DFT results

[r2SCAN] hexagonal Zr3C2Si [P6_3/mmc], neutral O interstitial (O_i), 36-atom supercell, referenced to the pure elements: formation energy = -3.15 eV